DFT results

With r²SCAN+rVV10, we obtain for CrTaSe4 [P2/m, monoclinic] a resistivity times mean free path along worst axis of 950 ×10⁻¹⁶ Ω m². Calculations on Tl2InPuBr6 [P21/c] with r²SCAN+U yield a calculated least direct gap of 1.72 eV and a calculated band gap with spin-orbit coupling of 1.70 eV. With hybrid DFT (HSE06), we obtain for AuCrTe2 [R-3m, rhombohedral] a calculated band gap of 0.4 eV. Calculations on BaHfSe3 [P6_3/mmc, hexagonal] with r²SCAN+rVV10 yield an interband ε2 (3 eV) of 7.5 and an interband ε2 (5 eV) of 9.3. Calculations on FrLiCdPo2 [I-4m2, tetragonal] with r²SCAN+rVV10 shifted to the HSE06 gap yield a calculated onset above band gap of 0.07 eV, an onset of direct absorption at 10 per μm of 2.54 eV, a direct absorption at 589 nm of 5.4 per μm and an efficiency of an ideal solar cell 0.5 μm thick by direct absorption of 30.9 %. With r²SCAN+rVV10 shifted to the HSE06 gap, we obtain for C26H26Cd2N4O10 [P-1, triclinic] an onset of direct absorption at 1 per μm of 4.37 eV, a calculated onset above band gap of 0.02 eV, an onset of direct absorption at 10 per μm of 4.85 eV, a direct absorption at 589 nm of 0.00 per μm and an efficiency of an ideal solar cell 0.5 μm thick by direct absorption of 0.0 %. Calculations on K3Tl3AgBr8 [C2/m, monoclinic] with r²SCAN+rVV10 yield a distance to the next valence band of its spin of 0.03 eV. With DFT (r2SCAN), we obtain for ZrNb4S8 [P63/mmc] a mean Bader basin volume (Zr) of 12.9 Å³, a mean Bader basin volume (Nb) of 13.4 Å³ and a mean Bader basin volume (S) of 23.0 Å³. With DFT (r2SCAN), we obtain for LaTbOs2P2O2 [P4mm, tetragonal] a volume of 17 Å³/atom. Calculations on CaLa5Ag4 [P4/mmm, tetragonal] with DFT (r2SCAN) yield a field gradient Vzz (Ca) of 0.09 ×10²¹ V/m², a field gradient's asymmetry (Ca) of 0.59, a quadrupole coupling size (Ca) of 0.090 MHz and a highest NQR line (Ca) of 0.019 MHz. With DFT (r2SCAN), we obtain for KNiUS3 [Cmcm, orthorhombic] a mean Bader basin volume (K) of 21.0 Å³, a mean Bader basin volume (Ni) of 12.9 Å³, a mean Bader basin volume (U) of 18.9 Å³ and a mean Bader basin volume (S) of 28.6 Å³. With r²SCAN+rVV10, we obtain for ordered WSe0.5S1.5 [Pm, monoclinic] a hole density of states mass of 0.71 m_e, an effective density of valence states at 300 K of 1.5e+19 per cm³ and a distance to the next valence band of 1.31 eV. With hybrid DFT (HSE06), we obtain for Co2MnFe3(PO4)6 [R3, rhombohedral] a sizes of the largest moments within atomic spheres (Fe) of 4.03 μB, a sizes of the largest moments within atomic spheres (Co) of 3.16 μB and a sizes of the largest moments within atomic spheres (Mn) of 2.54 μB. Calculations on K4CdBr6 [R-3c] with r²SCAN + SOC yield a valence spin splitting of 0.00 meV, a valence spin splitting coefficient α of 0.00 eV Å, a conduction spin splitting of 0.00 meV and a conduction spin splitting coefficient α of 0.00 eV Å. Calculations on HfTa5Mo6 [Immm, orthorhombic] with DFT (r2SCAN) yield a calculated band gap of 0.0 eV. With DFT (r2SCAN), we obtain for Sc12Ni6Pt [Im-3] a nearest neighbours (Ni–Ni) of 2.35 Å, a nearest neighbours (Sc–Ni) of 2.46 Å and a nearest neighbours (Sc–Pt) of 3.08 Å.